Calculated properties

Compound & Space group & Functional & Remark & Photon energy at which the direct absorption coefficient reaches 1 μm⁻¹ [eV] & Computed absorption threshold measured from the band-gap energy [eV] & Photon energy at which the direct absorption coefficient reaches 10 μm⁻¹ [eV] & Direct absorption coefficient at 589 nm [per μm] & η$_{max}$ of an ideal 0.5 μm thick solar cell (direct transitions only) [%] \\
\hline
Tl3Ba2PaS6 & C2/m & r2SCAN+rVV10 shifted to the HSE06 gap & - & 3.18 & 0.51 & 3.53 & 0.00 & 2.9 \\
Na$_{2}$LiCrBr$_{6}$ & R3, no. 146 & r2SCAN+U+rVV10 shifted to the HSE06 gap & - & 3.39 & 0.13 & 3.44 & 0.00 & 1.7 \\
C$_{10}$H$_{24}$N$_{2}$NiO$_{6}$ & C2, no. 5 & r2SCAN+rVV10 shifted to the HSE06 gap & - & 5.94 & 0.39 & 7.19 & 0.00 & 0.0 \\
LaInO$_{3}$ & R$\bar{3}$c, no. 167 & r2SCAN shifted to the HSE06 gap & - & 4.89 & 0.44 & 5.43 & 0.00 & 0.0 \\
TbPO4 & I41/amd & r2SCAN shifted to the HSE06 gap & 4f levels left out & 8.00 & 0.12 & 8.22 & 0.00 & 0.0 \\
Hg$_{3}$ZrSe$_{2}$Cl$_{6}$ & P$\bar{3}$m1, no. 164 & r2SCAN+rVV10 shifted to the HSE06 gap & - & 4.08 & 0.19 & 4.37 & 0.00 & 0.0 \\
CaZnCoF6 & P-31c & r2SCAN+U shifted to the HSE06 gap & - & 6.82 & 1.67 & 8.05 & 0.00 & 0.0 \\
CsNiGaF$_{6}$ & P312, no. 149 & r2SCAN+U shifted to the HSE06 gap & - & 6.59 & 0.12 & 8.18 & 0.00 & 0.0 \\
C$_{3}$H$_{9}$Cl$_{2}$N$_{5}$ & P$\bar{1}$, no. 2 & r2SCAN+rVV10 shifted to the HSE06 gap & - & 5.04 & 0.04 & 5.05 & 0.00 & 0.0 \\
akatoreite (Mn$_{9}$Al$_{2}$Si$_{8}$O$_{24}$(OH)$_{8}$) & - & r2SCAN+U shifted to the HSE06 gap & - & 5.53 & 1.20 & 7.07 & 0.00 & 0.0 \\
K$_{6}$H$_{2}$ClF$_{3}$ & C2/m, no. 12 & r2SCAN shifted to the HSE06 gap & - & 5.47 & 0.63 & 5.74 & 0.00 & 0.0 \\
Ba$_{5}$Nd$_{8}$Mn$_{4}$O$_{21}$ & I4/m, no. 87 & r2SCAN+U shifted to the HSE06 gap & 4f levels left out & 3.91 & 0.83 & 5.25 & 0.00 & 0.7 \\
Ba$_{3}$Gd$_{2}$O$_{5}$Br$_{2}$ & I4/mmm, no. 139 & r2SCAN shifted to the HSE06 gap & - & 5.62 & 0.77 & 6.03 & 0.00 & 0.0 \\
CsRbK2Sb2O5 & Cm & r2SCAN shifted to the HSE06 gap & - & 4.07 & 0.07 & 4.20 & 0.00 & 0.0 \\
La$_{2}$Sb$_{2}$O$_{7}$ & P1, no. 1 & r2SCAN shifted to the HSE06 gap & - & 3.82 & 0.79 & 4.61 & 0.00 & 0.2 \\
NiC$_{4}$O$_{4}$·4H$_{2}$O & C2/c, no. 15 & r2SCAN+U+rVV10 shifted to the HSE06 gap & - & 4.33 & 0.85 & 4.42 & 0.00 & 0.5 \\
Li$_{2}$PaUO$_{6}$ & R$\bar{3}$, no. 148 & r2SCAN shifted to the HSE06 gap & - & 3.93 & 0.10 & 6.01 & 0.00 & 0.1 \\
Ca2MgH6 & P-3m1 & r2SCAN shifted to the HSE06 gap & - & 4.03 & 1.10 & 4.28 & 0.00 & 0.0 \\
K$_{4}$V$_{2}$O$_{3}$(SO$_{4}$)$_{4}$ & P$\bar{1}$, no. 2 & r2SCAN shifted to the HSE06 gap & - & 3.45 & 0.01 & 3.88 & 0.00 & 1.1 \\
CuAlBrCl$_{3}$ & P1, no. 1 & r2SCAN+rVV10 shifted to the HSE06 gap & - & 4.73 & 0.21 & 6.00 & 0.00 & 0.0 \\
V$_{2}$O$_{5}$ & C2/m, no. 12 & r2SCAN shifted to the HSE06 gap & - & 3.55 & 0.27 & 3.84 & 0.00 & 1.1 \\
high-temperature La$_{2}$WO$_{6}$ & - & r2SCAN shifted to the HSE06 gap & - & 4.51 & 0.15 & 5.13 & 0.00 & 0.0 \\
Cs$_{2}$Ba$_{2}$TeO$_{6}$ & C2/m, no. 12 & r2SCAN shifted to the HSE06 gap & - & 4.38 & 0.71 & 4.93 & 0.00 & 0.0 \\
Sr2CaTi3O9 & Fmm2 & r2SCAN shifted to the HSE06 gap & - & 3.87 & 0.29 & 4.11 & 0.00 & 0.3 \\